First-principles data

With r2SCAN+D3(BJ), we obtain for HfZrTiSe6 (P3m1) (on the lattice of HfZrTiS6) a mean distance to the closest neighbouring atom of 2.597 angstrom and a mean Se-site bond distance (CN = 3) of 2.598 angstrom.